{"compound": "PtIr2O6", "space_group": "Pnma", "method": "r2SCAN meta-GGA", "ΔH_f [eV atom⁻¹]": -0.82}
{"compound": "ordered Ba1.5Sr0.5TiReO6", "space_group": "Pn-3m", "method": "r2SCAN meta-GGA", "magnetic moment per atom [μ_B/atom]": 0.00}
{"compound": "Fe3TiO6", "space_group": "C2/m", "method": "r2SCAN+U", "magnetic moment per atom [μ_B/atom]": 0.00}
{"compound": "Ta12Mn12C5", "space_group": "Imm2", "system": "(101) slab", "method": "r2SCAN meta-GGA", "surface formation energy [J m⁻²]": 2.42}
{"compound": "TiRh4Al3", "space_group": "P4/mmm", "system": "(112) slab", "method": "r2SCAN meta-GGA", "work function Φ [eV]": 4.79}
{"compound": "Co2Fe6VO8(PO4)3", "space_group": "C2", "method": "HSE06 hybrid DFT", "HSE06-calculated average altermagnetic (AM) splitting of opposite-spin bands [eV]": 0.261}
{"compound": "Y2Sc2ZrP3", "space_group": "I-4m2", "method": "r2SCAN+rVV10", "mean atomic volume [Å3/atom]": 21.0}
{"compound": "CoScTe", "space_group": "F-43m", "method": "r2SCAN meta-GGA", "theoretical band gap [eV]": 1.05}
{"compound": "Th3IrO4H5", "space_group": "P4/mmm", "method": "r2SCAN+rVV10", "mean atomic volume [Å3/atom]": 11.2}
{"compound": "RbTlBr4", "space_group": "I41/a", "system": "(001) slab", "method": "r2SCAN+rVV10", "ionisation energy [eV]": 7.23}
{"compound": "MnCr2VTe4", "space_group": "P-1", "method": "r2SCAN meta-GGA", "G [GPa]": 28, "modulus of elasticity [GPa]": 71}
{"compound": "CuGa2O4", "space_group": "Pmma", "method": "r2SCAN+U", "remark": "the magnetic order is undecided", "magnetic moment per atom [μ_B/atom]": 0.14}
{"compound": "Ca3MoO5", "space_group": "P21/c", "method": "r2SCAN meta-GGA", "ρ [g/cm³]": 4.23, "energy above the convex hull of competing phases [meV/atom]": 90, "E_coh [eV atom⁻¹]": 5.71}
{"compound": "Mg5MnV2O8", "space_group": "I212121", "method": "r2SCAN+U", "ρ [g/cm³]": 4.34, "energy above the convex hull of competing phases [meV/atom]": 31}
{"compound": "ZnSc3HfNb5N10", "space_group": "C2221", "method": "r2SCAN meta-GGA", "mean atomic volume [Å3/atom]": 10.8}
{"compound": "Cu6B12O25", "space_group": "C2", "method": "r2SCANh", "theoretical band gap [eV]": 1.98}
{"compound": "Mn6AlSi", "space_group": "P4/mmm", "method": "r2SCAN meta-GGA", "ρ [g/cm³]": 6.30, "energy above the convex hull of competing phases [meV/atom]": 1, "E_coh [eV atom⁻¹]": 3.69, "density of states at the Fermi level [per eV per atom]": 0.55}
{"compound": "PdO2", "space_group": "P-3m1", "method": "r2SCAN+rVV10", "magnetic moment per atom [μ_B/atom]": 0.00}
{"compound": "SnTe3", "space_group": "P-3m1", "method": "r2SCAN+rVV10", "ΔH_f [eV atom⁻¹]": -0.09}
{"compound": "Ti2ReO6", "space_group": "P21/c", "method": "r2SCAN+U", "ΔH_f [eV atom⁻¹]": -2.72}
{"compound": "CoPd7Si4", "space_group": "P-6", "method": "r2SCAN meta-GGA", "ΔH_f [eV atom⁻¹]": -0.58}
{"compound": "Ti2NbO5", "space_group": "P-1", "method": "r2SCAN+U", "magnetic moment per atom [μ_B/atom]": 0.00}
{"compound": "ZnIn2SiN4", "space_group": "Pna21", "method": "r2SCAN meta-GGA", "ΔH_f [eV atom⁻¹]": -0.50}
{"compound": "Na3Mn2P3", "space_group": "P-1", "method": "r2SCAN meta-GGA", "magnetic moment per atom [μ_B/atom]": 0.00}